First-principles data

| Compound | Case | Functional | Remark | Result |
|---|---|---|---|---|
| H/Ge(110) at a coverage of one H on every top-layer Ge atom | etch step (*Ge)(*GeH)2Ge(OH) + H2O(g) + NH3(g) → (*Ge)(*GeH)Ge(OH)2 + *GeH2 + NH3(g) (H2O breaking the Ge-Ge chain bond, with NH3 as the proton's relay), 1.36 nm² cell | r2SCAN+rVV10 | its k-points omit Γ, so the gap may be too wide | bottom of the slab's unoccupied states relative to vacuum at the end of the step, with any evolved gas removed -3.06 eV |
| hydrogen-covered AlN(000-1) | reaction NH2(g) + H* → NH3(g) (abstraction by a radical) at a surface N atom, H on three top atoms in four, 1.00 nm² cell | HSE06-D3(BJ)//r2SCAN+rVV10 | its k-points omit Γ, so the gap may be too wide | position of the reacted slab's lowest empty electronic state relative to E_vac after release of any product gas -3.44 eV |
| hydroxylated Al₂O₃(0001) of the α phase, with 15.3 bridging OH groups per nm² | reaction O-H* + (O)2Ta(NtBu)(NEt2)* → (O)3Ta(NtBu)* + HNEt2 (later ligand exchange; following O-H* + Ta(NtBu)(NEt2)3 → O-Ta(NtBu)(NEt2)2* + HNEt2 and then O-H* + O-Ta(NtBu)(NEt2)2* → (O)2Ta(NtBu)(NEt2)* + HNEt2; the grafted Ta is bonded to two O and one OH of the surface), 1.37 nm² cell | HSE06-D3(BJ)//r2SCAN+rVV10 | - | position of the reacted slab's lowest empty electronic state relative to E_vac after release of any product gas -1.09 eV |
| non-crystalline SiO₂ bearing 4.1 fluorine atoms per nm² | etch step (*O)SiF3 + CHF3(g) → *OCHF2 + SiF4(g) (CHF3 breaking the last Si-O back bond; once the site has reacted with 2 HF), at the Si that starts bonded to F at 1.56, F at 1.57, F at 1.57 and O at 1.60 Å, whose 1.60 Å bond breaks, 1.45 nm² cell | HSE06-D3(BJ)//r2SCAN+rVV10 | one edge is a state of the slab's back; one patch of a glass that a learned potential made; one site of one small amorphous model; the surface is metastable, as it has a lower form | bottom of the slab's unoccupied states relative to vacuum at the end of the step, with any evolved gas removed -1.81 eV |
| hydrogen-passivated Si(100)-2×1 surface with one H bonded to each dimer Si atom | reaction Si-H* + Mg(EtCp)2 → Si-Mg(EtCp)* + EtCpH (ligand exchange on a hydrogen-ended surface), 1.18 nm² cell | r2SCAN+rVV10 | its k-points omit Γ, so the gap may be too wide | position of the reacted slab's lowest empty electronic state relative to E_vac after release of any product gas -3.19 eV |
| otherwise clean GaN(11-20) surface | reaction N2H4(g) + H* → N2H3* + H2(g) (exchange with a surface group; the molecule's H atom bonds to the surface group's H atom, and the rest of the molecule stays on the surface) at a surface Ga atom, 1.14 nm² cell | r2SCAN+rVV10 | its k-points omit Γ, so the gap may be too wide | position of the reacted slab's lowest empty electronic state relative to E_vac after release of any product gas -2.71 eV |
| OH-covered a-InGaZnO₄ with 6.9 OH sites per nm² | reaction O-H* + ZrCp(NMe2)3 → O-Zr(C5H5)(NMe2)2* + HNMe2 (first ligand exchange), 1.16 nm² cell | HSE06-D3(BJ)//r2SCAN+rVV10 | one patch of a glass that a learned potential made | position of the reacted slab's lowest empty electronic state relative to E_vac after release of any product gas -3.01 eV |